Computed values

## MnTa₂B₂ [P4/mbm, No. 127]
r2SCAN results
largest atom-resolved magnetic moment: 1.35 μB
magnetisation μ0M: 0.00 T
absolute value of the spin polarization at EF: 0.0 %
energy by which FM order is favored over the best competing order: -27 meV per magnetic atom

## GaTeBr [P21/c]
PBE results
enthalpy of formation: -0.59 eV/atom

## Sr2SiS4 [P21]
r2SCAN+rVV10 results
theoretical density: 3.26 g/cm3
cohesion energy: 4.84 eV/atom
experiment: Sr2SiS4 (monoclinic, P21/m): density 3.23 g/cm³ (X-ray density)

## CrFe₂O₆ [I2₁2₁2₁, No. 24]
PBE results
calculated energy band gap: 0.38 eV

## Cr₃Li₄F₁₂ [C2, No. 5]
r2SCAN+U results
calculated smallest valence-to-conduction band separation at the same k-point: 1.27 eV

## NiAs-type baria [P6₃/mmc, No. 194]
HSE06 results
calculated smallest valence-to-conduction band separation at the same k-point: 3.84 eV
theoretical density: 6.23 g/cm3
signed distance to the hull of all other phases (positive above): 23 meV atom⁻¹
experiment: BaO (Fm-3m): density 5.992 g/cm³; BaO (NaCl type, Fm-3m): smallest direct gap 3.98 eV (single crystal, 2 K, direct gap at X point)

## Pt₄NiCo [C2/m, No. 12]
r2SCAN results
calculated energy band gap: 0.00 eV

## AuHg₂S₂F [P2₁, No. 4]
r2SCAN+D4 results
enthalpy of formation: -0.59 eV/atom